Computed values

ordered Sn0.25Si0.75 (R3m) by DFT (PBE) → mean atomic volume 24 A^3/atom
Ba3TiO5 (I4/mcm), -0.5% equibiaxial strain in (110) by rigid-ion Morse (force field) → mean atomic volume 18 A^3/atom
CdMnTe2 (Cmmm), -1% equibiaxial strain in (100) by PBE+rVV10L+U → highest spin moment of any atom 4.518 μB
MgZn4O5 (Cm), -1.2% biaxial strain in the (100) plane by DFT (PBE) → largest Zn–ligand distance in the first coordination shell 2.005 Å, strain component in the direction normal to (100) 1.264 %
CsGaOTe (Pmm2) by MACE-MPA-0 (machine-learned potential) → lowest q = 0 optical phonon frequency ν_opt (minus sign if imaginary) 22.11 cm^-1
ordered In0.5Al0.5N (P3m1) by GW (G₀W₀@PBE) → calculated direct gap E_g,dir 1.736 eV; vs experimental value: In0.5Al0.5N (alloy, wurtzite, P63mc): optical gap = 2.56 eV (film, sputtered on sapphire, degenerate n-type 10^20-10^21 cm-3, Burstein-Moss shifted)
Sr2Zr2P3Cl3 (Amm2) by PET-OMAD-S (machine-learned potential) → ΔH_f -1.4 eV/atom
ordered WS1.5Se0.5 (Pmm2) by PBE+D3(BJ) → ΔH_f -0.9 eV/atom
CdBe3SeTe3 (Pmm2) by DFT (PBEsol) → ΔH_f -0.4 eV/atom
ScGe2BiSe5 (P3m1) by r2SCAN meta-GGA → electronic density of states near the Fermi level (within about 0.2 eV) 0.188 states/eV per atom
CoTiF6 (Fm-3m) by PET-OMat-S (machine-learned potential) (remark: not the ground state) → mean atomic volume 15 A^3/atom
CsCl-type CsBr by rev-vdW-DF2 → calculated direct gap E_g,dir 4.414 eV; vs experimental value: band gap = 7.3 eV